r2SCAN run on Ba6Ru2ON6 [R-3] finished: magnetization M = 0.00 μ_B/atom